HSE06 gives the lanthanum tantalum nitride La₃TaN₄ (space group Pmn2₁) a calculated energy band gap of 0.3 eV.

r2SCAN+rVV10 with HSE06 band edges predicts that the Ge₄As₂Te₇(0001)/NiCl₂(0001) heterojunction has an Ev(Ge₄As₂Te₇) - Ev(NiCl₂) of 2.96 eV and an Ec(Ge₄As₂Te₇) - Ec(NiCl₂) of -1.15 eV.

r2SCAN+rVV10 with HSE06 band edges gives the GeS(001)/MgIn₂S₄(100) heterojunction (remark: this method missed its lab check) an Ev(GeS) - Ev(MgIn₂S₄) of 1.30 eV and an Ec(GeS) - Ec(MgIn₂S₄) of 0.26 eV.

r2SCAN with HSE06 band edges gives W at the Sb position in BaNbSbO₆ (space group P-31c) (remark: further charges may be stable) a (1+/0) defect level above the top of the valence band of 3.48 eV and a (1+/0) defect level below the bottom of the conduction band of 0.73 eV.

r2SCAN with spin–orbit coupling predicts that intermetallic NiAgAu (space group P4/nmm) has an anisotropy constant K of 2.84 MJ/m³ and a magnetic anisotropy ΔE of 0.80 meV per magnetic atom.

r2SCAN with spin–orbit coupling gives Zr4MnZn3 (space group P4/mmm) an anisotropy constant K of -0.42 MJ/m³ and a magnetic anisotropy ΔE of -0.38 meV per magnetic atom.

r2SCAN with spin–orbit coupling gives Hf4Co2IrCu (space group R-3m) an anisotropy constant K of 0.070 MJ/m³ and a magnetic anisotropy ΔE of 0.029 meV per magnetic atom.

r²SCAN gives Ce₂(CN₂)NCl (space group Cmmm) (600 K) a median phonon MFP for thermal transport of 7.7 nm and a median lifetime of heat-carrying phonons of 3.2 ps.

GW (G0W0@r2SCAN) predicts that Cu₂Ga₂TeSe₃ (space group C2) has a calculated energy band gap of 1.3 eV.

G0W0@r2SCAN predicts that the sodium titanium oxide Na₂Ti₆O₁₃ (space group C2/m) (at the r²SCAN equilibrium geometry) has a calculated direct band gap of 4.72 eV. In experiments on it, the band gap is 3.5 eV (powder).

r2SCAN+rVV10 with HSE06 band edges predicts that the FeSe₂(001)/NbO₂(100) heterojunction has an Ev(FeSe₂) - Ev(NbO₂) of 0.42 eV and an Ec(FeSe₂) - Ec(NbO₂) of 0.46 eV.

r2SCAN with spin–orbit coupling gives intermetallic Fe₃Ni₁₂Pd (space group P4/mmm) an anisotropy constant K of -0.13 MJ/m³ and a magnetic anisotropy ΔE of -0.0099 meV per magnetic atom.

r2SCAN with spin–orbit coupling gives Fe2CuGe2 (space group Pmma) an anisotropy constant K of 0.21 MJ/m³ and a magnetic anisotropy ΔE of 0.045 meV per magnetic atom.

r²SCAN gives the 197Au Mössbauer spectrum of Ag2AuZnGa (space group P21/m) a quadrupole splitting (QS) at the Au site of -0.34 mm/s, a principal EFG component Vzz at the Au site of -3.10 ×10²¹ V/m² and an Au quadrupolar asymmetry parameter ηQ of 0.53.

r²SCAN gives the Mössbauer hyperfine parameters of 197Au in intermetallic CrNi₆Au (space group P4/mmm) an Au quadrupolar asymmetry parameter ηQ of 0.00.

r²SCAN predicts that intermetallic BaSr₄Ir (space group C2/c) has a principal EFG component Vzz at the Ba site of 1.72 ×10²¹ V/m², a Ba quadrupolar asymmetry parameter ηQ of 0.88, a Ba quadrupolar coupling magnitude of 9.81 MHz, a principal EFG component Vzz at the Ir site of 4.79 ×10²¹ V/m² and an Ir quadrupolar asymmetry parameter ηQ of 0.56.

r2SCAN with HSE06 band edges predicts that F at the O position in CsNbB₂O₆ (space group Pmn2₁) (crystallographic site 2a located at 0, 0.94, 0.39) (remark: further charges may be stable; Its formation energy is below zero at every Fermi level, so either the crystal takes up this defect in bulk, or a competing phase that would limit it isn't listed) has a (1+/0) defect level below the bottom of the conduction band of 0.99 eV.

r²SCAN gives the silver copper indium sulfide AgCuIn₂S₄ (space group I-42m) a hole-polaron mass m_pol of 0.89 m_0.

r²SCAN predicts that intermetallic Mg₂Pd₉Au (space group P4/mmm) has a principal EFG component Vzz at the Au site of 0.81 ×10²¹ V/m², an Au quadrupolar asymmetry parameter ηQ of 0.00, an Au quadrupolar coupling magnitude of 10.7 MHz and a maximum gold nuclear quadrupole resonance (NQR) frequency of 5.33 MHz.

r2SCAN with HSE06 band edges predicts that La at the Ba position in barium strontium gold oxide BaSr₄Au₂O₈ (space group I4/mmm) (at the allowed chemical potentials that minimize its formation energy) (remark: further charges may be stable) has a ΔEf(q = +1) with the Fermi energy at the VBM of -0.79 eV and a ΔEf(q = -1) with the Fermi energy at the VBM of 4.58 eV.

r²SCAN predicts that CsSi(P₂O₇)F (space group P2₁) has a one-dimensional r.m.s. amplitude of vibration of cesium atoms at 0 K of 0.048 angstrom, a one-dimensional r.m.s. amplitude of vibration of silicon atoms at 0 K of 0.042 angstrom, a one-dimensional r.m.s. amplitude of vibration of phosphorus atoms at 0 K of 0.040 angstrom, a one-dimensional r.m.s. amplitude of vibration of oxygen atoms at 0 K of 0.057 angstrom and a one-dimensional r.m.s. amplitude of vibration of fluorine atoms at 0 K of 0.060 angstrom.

r2SCAN with spin–orbit coupling gives intermetallic Ti₄Mn₃Ru (space group P4/mmm) an anisotropy constant K of -0.065 MJ/m³ and a magnetic anisotropy ΔE of -0.015 meV per magnetic atom.

r2SCAN with spin–orbit coupling predicts that CrIrPt2 (space group P4/mmm) has an orbital magnetic moment of iridium with spins along c of 0.132 μ_B and an orbital magnetic moment of iridium with spins along the a axis of 0.103 μ_B.

r2SCAN with spin–orbit coupling predicts that the rubidium cobalt manganese sulfide Rb₂CoMnS₄ (space group Fddd) has an anisotropy constant K of 0.055 MJ/m³ and a magnetic anisotropy ΔE of 0.035 meV per magnetic atom.